DFT results

According to HSE12, Mo3Si5Ge (C2) has a calculated direct gap Eg,dir of 1.270 eV. At the DFT-LDA level, KS3 (C2) shows a calculated direct gap Eg,dir of 1.657 eV. According to r2SCAN+D3(BJ), C7H3F2P (P21/m) has a calculated direct gap Eg,dir of 3.000 eV. At the HSE06+D3 level, CH4N2Se (P-421m) (under biaxial strain of +3% in the (001) plane) shows a calculated direct gap Eg,dir of 4.771 eV. According to PBE0-1/3, Zn3Se2Te (I-4m2) (+1% uniaxial strain along [100]) has a calculated direct gap Eg,dir of 3.168 eV and a median energy of optical excitations of 7.199 eV. According to HSE06+D3(BJ), C18H12N2Te2 (C2) has a calculated direct gap Eg,dir of 3.203 eV and a hole eff. mass (directional harmonic avg.) of 2.420 m_0. At the HSE06+D3(BJ) level, CH3Cl (P21/c) shows a calculated direct gap Eg,dir of 7.020 eV. According to DFT (PBEsol), AlSc2YN4 (C2/m) has a calculated direct gap Eg,dir of 1.127 eV. According to HSE06+D3, TiHf2Se6 (C2/m) has a calculated direct gap Eg,dir of 0.739 eV. At the GW (G0W0 from r2SCAN) level, BiS2 (bismuth disulfide) (C2/m) (ε = +1.6% along [001], all other strain components zero) shows a calculated direct gap Eg,dir of 1.906 eV. At the HSE06 hybrid DFT level, ordered Cd0.75Hg0.25S (Amm2) (under biaxial strain of +1.5% in the (010) plane) shows a calculated direct gap Eg,dir of 1.665 eV, a median energy of optical excitations of 6.540 eV, an elastic strain energy of 2.841 meV/atom and an average of the two in-plane principal stresses (tension taken as positive) of 1.215 GPa. At the HISS level, C16H22N2O4S (P1) (4 GPa) shows a calculated direct gap Eg,dir of 2.117 eV and a hole eff. mass (directional harmonic avg.) of 0.755 m_0.